First-principles data

r2SCAN+rVV10 run on Ag2CdZn3Ga2S8 [P1, triclinic], (0 1 0)-oriented surface finished: surface energy = 0.56 J/m2
r2SCAN run on Sr3CaMn2FeO10 [I4mm, tetragonal], (0 0 1)-oriented surface finished: surface energy = 0.71 J/m2